DFT results

* (Bi, F) co-doped rutile TiO2 with 1 Bi replacing Ti and 1 F replacing O in 8 formula units, lowest-energy config. found, zero-stress cell, s.g. Cm, ideal-rutile axes a ≤ b, monodomain, const. strain, 0 K: DFT-PBEsol (remark: the same calculation in r2SCAN+rVV10 missed its lab check; undoped rutile TiO2 comes out much too soft) effective k value along c over ±1 MV/cm 60.1, induced polarization at 1 MV/cm in the stiffer direction along the c axis 5.15 μC/cm², stored energy density at 1 MV/cm along c (stiffer field polarity) 2.56 J/cm³, electric polarisation induced by a 1 MV/cm field in the more polarisable sense of the c axis 5.32 μC/cm², Wst at 1 MV/cm (field along the softer of ±c) 2.67 J/cm³